First-principles data

1. monoclinic ordered Sr2AsCl0.5Br0.5 (P2/m, No. 10): r2SCAN lattice constant a 7.718 Å, cell parameter along the b axis 4.534 Å, unit-cell edge length c 7.852 Å, ρ 3.955 g/cm³, average distance from each atom to its closest neighbor 3.120 Å, β (conventional cell) 109.8 degrees
2. monoclinic Au3FrS2 (C2/m, No. 12): PBEsol lattice constant a 10.70 Å, cell parameter along the b axis 6.184 Å, unit-cell edge length c 5.320 Å, ρ 8.285 g/cm³, average distance from each atom to its closest neighbor 2.558 Å, mean bond length at the S site for 3-fold coordination 2.318 Å
3. tetragonal F4LuS4Sc3 (I4mm, No. 107), +2.25% biaxial strain in the (110) plane: r2SCAN lattice constant a 5.071 Å, unit-cell edge length c 13.56 Å, ρ 4.902 g/cm³, average distance from each atom to its closest neighbor 2.418 Å, minimum first-shell coordination distance d_min of Sc 2.261 Å, longest Sc–neighbour distance in the first coordination sphere 2.472 Å
4. TaWV2C4 (P2/m): PBEsol lattice constant a 5.198 Å, cell parameter along the b axis 3.026 Å, unit-cell edge length c 5.238 Å, ρ 11.01 g/cm³, average distance from each atom to its closest neighbor 2.111 Å, β (conventional cell) 109.6 degrees
5. trigonal Pb2SSnTe2 (P3m1, No. 156): r2SCAN lattice constant a 4.448 Å, unit-cell edge length c 10.98 Å, ρ 7.241 g/cm³, average distance from each atom to its closest neighbor 3.059 Å, minimum first-shell coordination distance d_min of Pb 2.938 Å, longest Pb–neighbour distance in the first coordination sphere 3.353 Å
6. tetragonal Ag2CdGeS4 (I-42m, No. 121): HSE06 lattice constant a 5.620 Å, unit-cell edge length c 11.78 Å, ρ 4.721 g/cm³, average distance from each atom to its closest neighbor 2.357 Å, minimum first-shell coordination distance d_min of S 2.233 Å, longest S–neighbour distance in the first coordination sphere 2.569 Å; vs experiment: Ag2CdGeS4 (orthorhombic): density = 4.8334 g/cm³ (calculated from X-ray cell)
7. ScIn2N3 (P-3m1), -2.25% biaxial strain in the (0001) plane: r2SCAN lattice constant a 3.201 Å, unit-cell edge length c 8.019 Å, ρ 7.387 g/cm³, average distance from each atom to its closest neighbor 2.270 Å, minimum first-shell coordination distance d_min of N 2.239 Å, longest N–neighbour distance in the first coordination sphere 2.304 Å
8. Cu2SnS3 (Imm2), at 6 GPa: r2SCAN lattice constant a 3.793 Å, cell parameter along the b axis 11.24 Å, unit-cell edge length c 5.254 Å, ρ 5.070 g/cm³, average distance from each atom to its closest neighbor 2.263 Å, minimum first-shell coordination distance d_min of Cu 2.236 Å; vs experiment: Cu2SnS3 (cubic, F-43m) at ambient pressure: density = 4.68 g/cm³ (directly measured)